Within r2SCAN+U, In2MoO5 (P2_1/c, monoclinic) is found to have a net magnetic moment of 0.00 μB/atom.
In the lab, Mg2SiO4 (forsterite, olivine, Pnma) shows a band gap of 8.8 eV (approximate). Mg2SiO4 (Fd-3m) was studied in HSE06 hybrid DFT, where its theoretical band gap equals 7.05 eV.
La4NiMn3O12 (R-3, rhombohedral) was studied in r2SCANh, where its net magnetic moment equals 0.65 μB/atom.
Within HSE06 hybrid DFT, CsInO2 (Pbca, orthorhombic) is found to have a theoretical band gap of 3.45 eV.
cobalt sesquioxide (R-3c, rhombohedral) was studied in r2SCAN+U, where its spin polarisation of a current along its best direction equals 0.00 %, its largest altermagnetic splitting equals 0.00 eV and its mean altermagnetic splitting equals 0.000 eV.
When Ca2SiO4 (α') is measured, the density is 3.31 g/cm³. calcium orthosilicate (C2/c, monoclinic) was studied in r2SCAN meta-GGA, where its density equals 3.20 g/cm³, its energy above competing phases equals 51 meV/atom and its cohesive energy equals 6.16 eV/atom.
Ni2Cu3Au4 (I4/mmm, tetragonal) (double counting: fixed, bands: pbesol, kelvin: 600) was studied in PBEsol+DMFT at 600 K with a fixed double counting, paramagnetic, where its paramagnet's gap by DMFT equals 0.0 eV, its mass enhancement by DMFT equals 1.78, its electronic heat capacity coefficient γ by DMFT, per formula unit equals 24.6 mJ/(mol K²), its paramagnet's largest lasting local moment along one axis by DMFT equals 0.32 μB and its largest instantaneous local moment along one axis by DMFT equals 1.02 μB.
Nb3Ag5 (P-1, triclinic) was studied in r2SCAN meta-GGA, where its volume equals 17.6 Å³/atom.
CeICl (P6_3mc, hexagonal) was studied in r2SCAN+U, where its shear modulus equals 8 GPa and its Young's modulus equals 20 GPa.
Ni3NbO6 (P-1, triclinic) was studied in r2SCAN+U, where its largest atomic moment equals 1.66 μB, its magnetisation equals 0.00 T and its lead of parallel spins over the best other order equals -52 meV per magnetic atom.
SrGeIrO6 (P312, trigonal) was studied in HSE06 hybrid DFT, where its theoretical band gap equals 1.84 eV.
Within r2SCAN meta-GGA, Ta2TcC2 (P4/nmm, tetragonal) is found to have a bulk modulus of 323 GPa.